First-principles data

K3As7 in P21/m by hybrid DFT (HSE06) → calculated bandgap energy 1.8 eV